crystal & symmetry & case & theory & remark & result \\
\hline
antipolar Pbca-ZrO$_{2}$ with 6.25% of the host cations replaced by barium and 3.12% of the oxygen sites left vacant to compensate & - & epitaxial constraint: polar phase (001), biaxial strain -2%, orientation of lowest energy for this phase, 1 SQS, Zr$_{30}$Ba$_{2}$O$_{62}$ & DFT (PBEsol) & not checked against measurements & film energy relative to the polar orthorhombic phase (Pca2_1) film -45.8 meV per formula unit \\
α-cristobalite SiO2(101) with 4.9 single silanols per nm² & - & band of the bend of OH bonded to Si (mixed with the Si-O stretch of OH bonded to Si; motion of the slab's own bonds; one mode per cell) at the reacting site before the step O-H* + SiH3(NiPr2) → O-SiH3* + HNiPr2, 1.6 nm² cell & DFT (PBEsol) & not checked against measurements; rough, from few k-points & sum of the two in-plane components of the infrared intensity per cell 110 km/mol \\
α-Al2O3 & R-3c & F on O's site next to Ga on Al's site, charge 0, spin 1/2, about C1 symmetry, nucleus: O with 3 Al at 1.82 to 1.94 Å and 1 Ga at 2.21 Å, 2.21 Å from the atom with the most spin & r2SCAN on HSE06 geometries & this charge is never the stable one & C$_{Q}$(¹⁷O) 2.34 MHz; net spin within the atom's Voronoi cell 0.054 electrons \\
amorphous indium gallium oxide with an atomic In:Ga ratio of 2:1 & - & O atom (neighbours Ga at 1.88 Å (which has 4 O), In at 2.22 Å (5 O), In at 2.26 Å (5 O); 3.93 Å from the defect) at an O vacancy holding one H (charge +1; as H on metal; the missing O was bonded to 4 In; nearest metals In at 2.0 Å, In at 2.3 Å, In at 2.4 Å, In at 2.5 Å and In at 3.3 Å) & HSE06 on r2SCAN geometries & such values missed their lab check; a learned potential made the glass; includes a lasting rearrangement of the glass & ¹⁷O quadrupolar coupling constant C_Q 5.08 MHz; asymmetry η$_{Q}$ of the quadrupole coupling tensor 0.52 \\
beta-gallia & - & complex formed by titanium at the gallium position and an oxygen-site vacancy (TiGa–VO), Ga site with 6 O neighbours at a mean 2.00 Å and O site with 4 Ga neighbours at a mean 2.01 Å, magnetic moment 0 μ_B at q = +3 and 1 μ_B at q = +2 & HSE06 hybrid DFT & one charge is never the lowest (negative U); the pair isn't bound at some charges; such barriers missed their lab check, and real ones can be far lower & ΔE$_{b}$ for e⁻ capture (Marcus), initial charge state +3 0.02 eV \\
4H-SiC & P63mc & interstitial Rh, 4H polytype, charge +2, spin 1/2, about Cs symmetry, nucleus: C with 4 Si at 1.86 to 2.01 Å and 1 Rh at 2.22 Å, 2.22 Å from the atom with the most spin & r2SCAN on HSE06 geometries & - & net spin within the atom's Voronoi cell 0.070 electrons \\
otherwise hydrogen-covered germanium (001)-(2×1) surface & - & reaction Ge2H6(g) → GeH3* + GeH3* (dissociative adsorption; GeH3 goes to the B atom and GeH3 to the Ge atom) at the two atoms of one dimer (bare Ge and bare B), A = 2.56 nm² per surface cell & rev-vdW-DF2//r2SCAN+rVV10 & not checked against measurements; other bonds change too; the product isn't quite the equation's & energy change on going from the separated reactants to the product -0.73 eV \\
H$_{2}$O$_{2}$(ads) → OOH(ads) + H(ads) on MeCp-covered Ir(111) (1.9 MeCp/nm²) & - & in-plane cell area 1.61 nm² & harmonic transition-state theory on RPBE//rev-vdW-DF2 & an adsorbed state may be short-lived & log10 k$_{b}$ (s⁻¹ per site, unit coverages) at 300 °C 8.5 \\
reaction 3 MoO2Cl2(g) + 4 NH3(g) → Mo(s) + 2 MoOCl3(g) + 2 H2(g) + 2 N2(g) + 4 H2O(g) & - & - & CCSD(T) with measured sublimation enthalpies & - & reaction enthalpy ΔH at T = 298 K 1.30 eV \\
cubic indium sesquioxide & - & tellurium at the oxygen position (TeO), net spin moment: 0 μB for charge +6, 1 μB for charge +5, metastable defect configuration for charge +6 & DD-r2SCAN & it has rearranged away from the named sites; a lower state was found; one charge is never the lowest (negative U); an unsure charge correction; one vibration describes it poorly; the host also self-traps holes; such barriers missed their lab check, and real ones can be far lower & classical hole capture barrier at charge +5 from the configuration coordinate diagram 0.00 eV \\
W(110) with an adatom & - & reaction W* + 4 CO(g) → W(CO)4(g) at the added W atom (originally bonded to 4 W), surface area of 1.77 nm² per cell & r2SCAN+rVV10 & not checked against measurements & overall ΔE per removed atom -1.99 eV \\
beta-trisilicon tetranitride & P6$_{3}$/m & complex formed by magnesium at the silicon position and titanium at the silicon position (MgSi–TiSi), charge -1, C1 symmetry, local vibrational mode: the 3rd highest of 4, mostly of atoms other than the defect's Mg, in a phonon gap & RPBE at r2SCAN's lattice & its lab check passed, but had no case like this & harmonic frequency 783 1/cm \\
gaseous VEt4 & - & name: tetraethylvanadium & ωB97X-D3(BJ) & - & Hirshfeld charge on V 0.42 e; q$_{Hirshfeld}$ per Et ligand -0.11 e; spin population (Hirshfeld) of the vanadium atom 1.02; Hirshfeld spin population on each ethyl ligand -0.01 \\
clean C54-TiSi$_{2}$(001) & - & surface Si atom (bonded to Si and 4 Ti, and to C of the adsorbate; 0.1 Å above the adsorbate-free surface's top heavy atom) beside intact adsorbed RuCp2, adsorbed at an areal density of 0.64/nm² & PBEsol ΔSCF on r2SCAN+rVV10 geometries & its lab check passed, but had no case like this; the thin slab distorts; the surface is metastable, as it has a lower form; partly dissociated, with a bond stretched by over 18%; a bond of the surface opens & E$_{B}$(Si 2p3/2) (E$_{F}$ = 0, calibrated to one experimental line) 99.45 eV; Si 2p3/2 binding energy shift relative to the substrate peak 0.29 eV \\
Al(CH3)2 adsorbed on Al/Ni-terminated NiAl(110) precovered with 5.3 CH3 per nm² & - & 0.94 nm² cell & rev-vdW-DF2 & - & shortest interfacial Al–Ni bond, adsorbate Al to surface Ni 2.42 Å; minimum Al-Al bond length between adsorbate and surface 2.97 Å; intra-adsorbate Al–C bond length 2.00 Å; longest C-H bond length in the adsorbate 1.11 Å \\
free-standing (001) slab of tetragonal (P42/nmc) HfO$_{2}$ with 6 cation layers & - & NH$_{3}$ adsorbed on both surfaces at 1 per 25 Å² each, indexed to lattice parameters 3.6, 3.6 and 5.2 Å & r2SCAN on r2SCAN+rVV10 geometries & not checked against measurements; the film left that phase as it relaxed, and what it became depends on the search & slab energy in excess of the bulk crystal and free NH$_{3}$ at 0 K, divided by the total area of both surfaces 0.426 J/m2 \\
cubic yttrium(III) oxide & Ia$\bar{3}$ & complex formed by germanium at the yttrium position and zirconium at the yttrium position (GeY–ZrY), charge -2, on the Y site with 6 O at 2.25 to 2.33 Å and the Y site with 6 O at 2.28 Å, atom: Ge with 2 O at 1.99 to 2.04 Å, part of the defect & HSE06 ΔSCF on r2SCAN geometries & such values missed their lab check & ΔE$_{B}$(Ge 2p) relative to Ge_Y (q = +1) -4.00 eV \\
Mo$_{3}$Al & Pm$\bar{3}$n & free-standing wire, 0.44 nm across and running along [110],, 7 atoms/cell, cell formula Al$_{2}$Mo$_{5}$, 300 K, I ∥ wire axis & RPBE on rescaled r2SCAN geometries & not checked against measurements; functionals differ widely on its moments & conductance in the ballistic limit (Fermi energy shifted by -0.2 eV) 1.27 G₀; conductance in the ballistic limit (Fermi energy shifted by -0.1 eV) 0.530 G₀; conductance in the ballistic limit (Fermi energy shifted by +0.1 eV) 0.858 G₀; conductance in the ballistic limit (Fermi energy shifted by +0.2 eV) 1.05 G₀ \\
unsupported 6-cation-layer slab model of the rutile (P42/mnm) SnO$_{2}$ (100) surface & - & cell: 2×1, cell area: 30 Å², HF uptake: 3 per face per cell & r2SCAN+rVV10 & not checked against measurements & average bond length of surface F bonded to 1 cation 1.97 Å; average Bader charge q(F) at surface sites with 1 nearest-neighbour cation -0.75 e; avg. Bader charge of surface FH (no cation bonds) 0.00 e; average bond length of 3-fold coordinated surface O 2.05 Å; average q$_{Bader}$ of surface O bound to 3 cations -1.30 e; mean bond distance from surface OH to its 2 neighbouring cations 2.07 Å \\
AlAs (aluminium arsenide) & - & aluminum-site vacancy (VAl), net spin moment: 2 μB for charge +1, 3 μB for charge 0, metastable defect configuration for charge +1 & HSE06 hybrid DFT & the same atoms are lower as another defect; may be a broken-symmetry spin state; the spin is unsure & charge-state transition level (+1/0) referenced to the VBM 0.04 eV; charge-state transition level (+1/0) under the CBM 2.05 eV \\
w-Al$_{0.67}$Sc$_{0.33}$N(0001) capacitor (Pt(111) electrodes, shorted, V = 0) & - & 8 cation planes thick, ordered alloy with zigzag chains of the rarer cation, fcc Pt strained to fit the film, abrupt single-domain model, with Ta in place of the metal of the electrode's first plane at its top interface, at the top electrode & spin-polarized r2SCAN+rVV10 on geometries relaxed without spin & the same calculation in r2SCAN+rVV10 missed its lab check; an electrode reconstructed; includes any change in the interface's bonding & electron barrier with polarization pointing away from the electrode minus that with it pointing toward the electrode -1.01 eV \\
NbN (niobium(III) nitride) & P$\bar{6}$m2 & palladium diffusing by the vacancy mechanism, substituting for Nb, as a complex with a vacant Nb site & r2SCAN meta-GGA & - & net atomic charge of Pd from Bader analysis, lowest-energy state 0.10 e; Pd magnetic moment in the lowest-energy configuration 0 Bohr magnetons; ΔV$_{rel}$ (ground state) -4.1 Å^3; shortest Pd-N distance in the lowest-energy state 2.36 Å; shortest Pd-Nb distance in the lowest-energy state 2.80 Å \\
amorphous InGaZnO$_{4}$ quenched at 3 K/ps & - & O atom (bonded to 2 In, 1 Ga and 1 Zn at 1.85 to 2.30 Å), sample 6, generated by quenching, no defect introduced & LAK on r2SCAN geometries & such values missed their lab check; a learned potential made the glass & ¹⁷O quadrupolar coupling constant C_Q 1.76 MHz \\
RhSi (rhodium monosilicide) & Pnma & bound P–vacancy pair, with the vacancy on the Rh site,, P with 5 Rh and 3 Si neighbors, one Si leaving its site to form the antisite Si_Rh & PBEsol on rescaled r2SCAN geometries & not checked against measurements; the lowest interstitial has a host atom off its site, which may take a high barrier to reach; in the undisturbed crystal it would dissolve less, bind to vacancies more strongly and perhaps move faster & binding energy E$_{b}$ between the vacancy and the P interstitial (zero-point vibrations omitted, positive if binding is favourable) 2.68 eV; energy released when the vacancy captures an interstitial P atom (positive if exothermic, with r²SCAN zero-point correction) 2.68 eV \\